{"formula": "iridium", "sg": "#225", "case": "triangle-shaped islands containing 6 Ir adatoms each on a (111) terrace, non-reconstructed, each a single atomic layer continuing the substrate stacking, 6×6 surface unit cell, one A-step terminated (square microfacets), one B-step terminated (triangular microfacets)", "xc": "r2SCAN+rVV10 on rescaled PBEsol geometries", "remark": "not checked against measurements; includes the corners and the periodic images", "relative energy of the island with A-type edges with respect to the one with B-type edges [meV]": 552, "energy difference between A-step and B-step islands (EA − E_B) per atomic spacing of perimeter [meV]": 53.1}
{"formula": "Rh", "sg": "Fm-3m", "case": "triangular 10-atom Rh islands on the (111) surface, unreconstructed, one layer high on the crystal's own sites, 6×6 cell, one bounded by A steps (square microfacets) and one by B steps (triangular microfacets)", "xc": "RPBE on rescaled PBEsol geometries", "remark": "not checked against measurements; includes the corners and the periodic images", "relative energy of the island with A-type edges with respect to the one with B-type edges [meV]": 506, "energy difference between A-step and B-step islands (EA − E_B) per atomic spacing of perimeter [meV]": 37.7}